DFT results

| compound | space group | method | fraction of states at the poorer edge of the gap from a single magnetic species in dynamical mean-field theory [%] |
|---|---|---|---|
| MgO₂₀V₈ | Pm | PBEsol+DMFT at 600 K | 17 |